Computed values

BaMg2Au2 (I4/mmm) | DFT-r2SCAN | density of states within about 0.4 eV of the Fermi level: 0.475 states/eV per atom
YRuPdSi2 (I-4m2), Ga atom occupying a Si lattice site (Ga_{Si}), 1 in 10 | r²SCAN+SOC | density of states within about 0.4 eV of the Fermi level: 0.416 states/eV per atom
magnesium aluminate spinel, Ge atom occupying an Al lattice site (Ge_{Al}), 1 in 16 | DFT-r2SCAN | calculated widest gap near the Fermi level: 3.915 eV | calculated gap between filled and empty levels: 0.449 eV
Ca2Pd3AuGa4 (P-4m2), neutral Pd vacancy (V_{Pd}) (4-fold site), 30-atom cell | DFT-HSE06 | density of states within about 0.4 eV of the Fermi level: 0.405 states/eV per atom